DFT results

compound & symmetry & system & method & remark & energy of substitution [eV] \\
\hline
ordered Zr$_{0.5}$Ti$_{0.5}$SeS & P3m1, trigonal & Br atom occupying a S lattice site (site 3 of 4), 1 in 12 & SevenNet-0 (machine-learned potential) & doubtful: it includes the strain energy of another functional's geometry & -0.4 \\
C40 MoSi$_{2}$ & - & W atom occupying a Mo lattice site, 1 in 9 & DFT-PBE & - & 0.6 \\
ordered W$_{0.5}$Mo$_{0.5}$Se$_{2}$ & P-3m1, trigonal & Br atom occupying a Se lattice site (site 2 of 4), 1 in 24 & MACE-MPA-0+D3(BJ) (machine-learned potential) & - & 0.6 \\
Ir1 O2 & P4$_{2}$/mnm, tetragonal & Bi atom occupying an Ir lattice site, 1 in 8 & PET-MAD-S 1.6 (machine-learned potential) & - & 0.8 \\
In6 P5 Sb1 & P1, triclinic & Si atom occupying a P lattice site (site 4 of 5), 1 in 15 & revPBE & doubtful: it includes the strain energy of another functional's geometry & 1.5 \\
CsCl-type LaZn & Pm-3m, cubic & Al atom occupying a Zn lattice site, 1 in 16 & DFT-PBE & - & -0.1 \\
Al5 Nb3 & Pmmm, orthorhombic & Ga atom occupying an Al lattice site (site 1 of 4), 1 in 20 & SevenNet-l3i5 (machine-learned potential) & - & 0.0 \\
ordered In$_{0.5}$Al$_{0.5}$N & P3m1, trigonal & Si atom occupying a N lattice site (next to 3 Al and 1 In), 1 in 18 & DFT-PBEsol & - & 4.7 \\
ordered W$_{0.5}$Mo$_{0.5}$S$_{1.5}$Se$_{0.5}$ & P3m1, trigonal & I atom occupying a Se lattice site, 1 in 4 & PBE+D3(BJ) & - & 1.8 \\
LaFe4P12 & Im-3 & Se substituting for P, 1 in 24 & DFT (LDA) & doubtful: it includes the strain energy of another functional's geometry & 0.1 \\
C1 Hf2 N3 Zr2 & R3m, rhombohedral & O atom occupying a N lattice site (next to 6 Zr), 1 in 12 & DFT-PBEsol & doubtful & -1.6 \\
Cd1 Cs1 F3 & R-3m, rhombohedral & Ba atom occupying a Cs lattice site, under +3% of biaxial strain in the (111) plane (on the ordered crystal's own axes), 1 in 8 & revPBE & doubtful: it includes the strain energy of another functional's geometry & -1.4 \\
SnGe2WO8 & Cmm2 & Ga substituting for Ge (site 2 of 2), 1 in 4 & DFT-PBEsol & - & -1.3 \\
Ti3SeS2 & P-6m2 & Hf substituting for Ti (next to 3 S and 3 Se), 1 in 12 & revPBE & doubtful: it includes the strain energy of another functional's geometry & 0.1 \\
C1 Hf2 N2 Zr1 & P3m1, trigonal & Bi atom occupying a Hf lattice site (next to 3 C and 3 N), 1 in 8 & DFT-r2SCAN & doubtful & 7.2 \\
shandite-type Ni$_{3}$Sn$_{2}$S$_{2}$ & - & Sb atom occupying a Sn lattice site (8-fold site), 1 in 8 & PET-OMat-S (machine-learned potential) & - & 0.5 \\